r²SCAN predicts that the Cl_O-v_Al complex in sapphire (Al₂O₃) (in the q = -2 charge state) (remark: such values missed their lab check, which had only other elements) has an Al 2p initial-state CLS (binding-energy scale, perfect-crystal reference) of one atom at a distance of 2.4 Å from the defect centre of -0.69 eV, an Al 2p initial-state CLS (binding-energy scale, perfect-crystal reference) of one atom at a distance of 2.7 Å from the defect centre of -0.52 eV, an Al 2p initial-state CLS (binding-energy scale, perfect-crystal reference) of one atom at a distance of 2.8 Å from the defect centre of -1.14 eV, an initial-state Al 2p core-level binding-energy shift relative to the perfect crystal (single atom 2.9 Å from the defect center, lower value of the 2 inequivalent sites at that distance) of -1.44 eV, an Al 2p BE(defective) − BE(pristine), initial state only, single atom, higher-valued of 2 kinds of site at 2.9 Å from the defect centre of -0.32 eV and an Al 2p initial-state CLS (binding-energy scale, perfect-crystal reference) of one atom at a distance of 3.3 Å from the defect centre of -1.23 eV.